Calculated properties

When Au1 Hf1 (space group P4/mmm) is calculated with MACE-MPA-0 (machine-learned potential), the volume is 19.4 Å³ per atom. We ran DFT (PBEsol) on Al2CO (space group P-4m2) (+3% biaxial strain in the (001) plane) and found that its calculated band gap is 1.47 eV. We ran DFT (r2SCAN) on H6 Ir1 K2 Na1 (space group Fm-3m) (biaxially strained by +0.8% in the (110) plane) and found that its volume is 13.1 Å³ per atom. When Cu1 Ir1 Sc2 (space group Fm-3m) (biaxially strained by +2.4% in the (110) plane) is calculated with DFT (PBEsol), the volume is 16.8 Å³ per atom. When In1 N4 Sc2 Y1 (space group P-42m) is calculated with DFT (PBEsol), the static dielectric constant is 12.5. We ran hybrid DFT (HSE06) on PbZnSSe (space group P63mc) (at 1 GPa) and found that its calculated band gap is 1.14 eV. When Ba1 Cu1 Ga1 Sn2 (space group I4mm) (with the lattice vectors of BaPtGaSn₂) is calculated with HISS, the density of states within about 0.2 eV of the Fermi level is 0.289 states/eV per atom. When Pb2 Sn1 Te4 Zn1 (space group P2/m) is calculated with hybrid DFT (HSE06), the density of states within about 0.2 eV of the Fermi level is 0.062 states/eV per atom. When In2 La5 N2 Sc1 (space group I4/mmm) is calculated with DFT (PBEsol), the bulk modulus is 76 GPa. When Br2 Cl3 Cs2 I1 Sn2 (space group Amm2) is calculated with DFT (r2SCAN) (remark: doubtful: the cell and its end members may not have kept one structure), the energy of mixing from Cs2Sn2Cl5I and Cs2Sn2Br5I in the Amm2 structure is -3.755 meV/atom. We ran DFT (PBEsol) on Au3 Nb1 Se1 Te3 (space group R3m) and found that its lowest optical phonon at the zone centre (negative if imaginary) is 36.89 cm⁻¹. We ran hybrid DFT (HSE06) on Mn1 V3 Zr2 (space group R-3m) and found that its calculated band gap is 0.00 eV.